Calculated properties

| compound | symmetry | system | theory | remark | result |
|---|---|---|---|---|---|
| trigonal SrCoPdO6 | P312, No. 149 | using the SrRhPdO6 cell parameters | PBEsol | - | density of electronic states g(E) within roughly 0.2 eV on either side of the Fermi level 0.552 states/eV per atom; spin polarization near the Fermi level -67.69 %; maximum atom-resolved spin moment 1.216 μ_B |
| tetragonal Sc2Pd2Pb | P4/mbm, No. 127 | ε_biax = +3% in the (110) plane | r²SCAN+SOC | - | density of electronic states g(E) within roughly 0.2 eV on either side of the Fermi level 0.566 states/eV per atom |
| Hf6VSb2 | P-62m | +3.6% shear strain between [1-100] and [0001] | PBEsol | - | density of electronic states g(E) within roughly 0.2 eV on either side of the Fermi level 0.761 states/eV per atom; energy relative to the unstrained structure 6.967 meV per atom; τ_shear 3.007 GPa |
| SnWS3Se | R3m | - | r²SCAN+D3(BJ) | - | density of electronic states g(E) within roughly 0.2 eV on either side of the Fermi level 0.069 states/eV per atom |
| Mo | P63/mmc | - | HSE03 | - | density of electronic states g(E) within roughly 0.2 eV on either side of the Fermi level 0.929 states/eV per atom; average Fermi velocity 6.507 10⁵ m/s |
| orthorhombic TiPt3 | Pmmn, No. 59 | - | HSE06 | - | density of electronic states g(E) within roughly 0.2 eV on either side of the Fermi level 0.241 states/eV per atom |
| trigonal Mn2MoS2Se4 | P3m1, No. 156 | - | HSE06 | - | density of electronic states g(E) within roughly 0.2 eV on either side of the Fermi level 0.174 states/eV per atom; spin polarization near the Fermi level 99.92 %; maximum atom-resolved spin moment 3.776 μ_B |
| NpNi2Ge2 | I4/mmm | - | PBEsol+SOC | not the ground state | density of electronic states g(E) within roughly 0.2 eV on either side of the Fermi level 1.699 states/eV per atom; maximum atom-resolved spin moment 3.065 μ_B; largest orbital moment magnitude on any atom 3.379 μ_B |
| tetragonal Zr4PtCu | I422, No. 97 | - | HSE06 | - | density of electronic states g(E) within roughly 0.2 eV on either side of the Fermi level 0.665 states/eV per atom |
| orthorhombic MnPt7 | Cmmm, No. 65 | ε_biax = -1.5% in the (001) plane | mBEEF | - | density of electronic states g(E) within roughly 0.2 eV on either side of the Fermi level 1.058 states/eV per atom; spin polarization near the Fermi level 14.54 %; maximum atom-resolved spin moment 4.069 μ_B |
| monoclinic TiCr2S6 | C2/m, No. 12 | uniaxial [010] strain of -1.5% | HSE06 | - | density of electronic states g(E) within roughly 0.2 eV on either side of the Fermi level 0.290 states/eV per atom; spin polarization near the Fermi level 35.82 %; maximum atom-resolved spin moment 2.795 μ_B |
| Sc4Sn3Ge | Pmm2 | -2% uniaxial strain along [001] | PBEsol | - | density of electronic states g(E) within roughly 0.2 eV on either side of the Fermi level 0.582 states/eV per atom; energy relative to the unstrained structure 5.202 meV per atom; uniaxial stress σ (positive in tension) -3.693 GPa |
| cubic perovskite PbVO3 | - | - | r2SCAN | - | density of electronic states g(E) within roughly 0.2 eV on either side of the Fermi level 0.312 states/eV per atom; spin polarization near the Fermi level 99.83 %; maximum atom-resolved spin moment 1.069 μ_B |
| trigonal Zr3SSe3Te2 | P3m1, No. 156 | - | vdW-DF-cx | - | density of electronic states g(E) within roughly 0.2 eV on either side of the Fermi level 0.254 states/eV per atom |
| tetragonal Rb2NbBr2I4 | I4/mmm, No. 139 | - | r2SCAN | doubtful: a missing or small moment may come from starting with too little spin, or none | density of electronic states g(E) within roughly 0.2 eV on either side of the Fermi level 0.925 states/eV per atom |
| tetragonal UCoGa5 | P4/mmm, No. 123 | uniaxial [001] strain of +2% | WC | - | density of electronic states g(E) within roughly 0.2 eV on either side of the Fermi level 0.730 states/eV per atom |
| orthorhombic Cr4PtPdNi2 | Cmmm, No. 65 | pressurized to 10 GPa | r2SCAN | - | density of electronic states g(E) within roughly 0.2 eV on either side of the Fermi level 1.032 states/eV per atom; G_VRH 123.0 GPa; Young's modulus E in the Hill approximation 323.4 GPa; ν_VRH 0.315; aggregate compressional wave velocity VP 6.390 km/s; S-wave velocity of the polycrystalline material 3.322 km/s |
| monoclinic MoOBr2 | C2/m, No. 12 | (100) in-plane biaxial strain of +3.6%, no out-of-plane cell relaxation | r²SCAN+rVV10 | - | density of electronic states g(E) within roughly 0.2 eV on either side of the Fermi level 0.427 states/eV per atom; energy relative to the unstrained structure 45.10 meV per atom; mean biaxial stress (tension positive) 8.561 GPa |
| hexagonal LiYbCd | P-6m2, No. 187 | - | r2SCAN | - | density of electronic states g(E) within roughly 0.2 eV on either side of the Fermi level 0.681 states/eV per atom |
| monoclinic Mg2Au3Ag4 | C2/m, No. 12 | pressurized to 20 GPa | LDA | - | density of electronic states g(E) within roughly 0.2 eV on either side of the Fermi level 0.222 states/eV per atom |
| orthorhombic Al3N2Sb | Immm, No. 71 | - | SCAN | - | density of electronic states g(E) within roughly 0.2 eV on either side of the Fermi level 0.206 states/eV per atom |
| orthorhombic Y4Al5Zn | Amm2, No. 38 | - | HSEsol | - | density of electronic states g(E) within roughly 0.2 eV on either side of the Fermi level 0.610 states/eV per atom |
| hexagonal BaTiSe3 | P63/mmc, No. 194 | uniaxial [0001] strain of +2% | LDA | - | density of electronic states g(E) within roughly 0.2 eV on either side of the Fermi level 0.335 states/eV per atom; energy relative to the unstrained structure 2.617 meV per atom; uniaxial stress σ (positive in tension) 1.909 GPa |
| orthorhombic Co3P4 | Immm, No. 71 | - | r2SCAN | - | density of electronic states g(E) within roughly 0.2 eV on either side of the Fermi level 0.647 states/eV per atom |